Within HSE06+D3, ordered SnTe₀.₈S₀.₂ in R3m, #160 (remark: with spin-orbit coupling) is found to have a decomposition energy (negative if stable) of 32 meV atom⁻¹.

Within r²SCAN, the (111) surface of MnSb3 in Im-3 is found to have a surface energy γ of 0.58 J m⁻².

Within r2SCAN, without spin-orbit coupling, over all directions, SrSc₂Se₄ in Fd3̄m, #227 is found to have an average electron effective mass of 0.77 m_e.

Within r2SCAN+rVV10, the (10-1) surface of AsS2 in P21 is found to have a VBM depth below vacuum of 5.71 eV.